Calculated properties

C2H2 adsorbed on bare monoclinic HfO2(-111) (coverage 0.76 per nm², intact) was studied in r2SCAN+rVV10 (remark: some Bader basins are ill defined), where its adsorbate charge state from Bader charge analysis (net charge, electron gain negative) equals -0.05 e.
Within LAK on r2SCAN geometries, an O atom (bonded to 1 In and 3 Ga; 3.41 Å from the defect) at interstitial H (charge +1; as a hydroxyl; nearest metals Ga at 2.4 Å, Ga at 2.4 Å, Ga at 3.0 Å, Ga at 3.1 Å and In at 3.4 Å) in amorphous indium-gallium oxide (1:2 In:Ga) (remark: such values missed their lab check; a learned potential made the glass) is found to have a ¹⁷O C_Q of 3.68 MHz.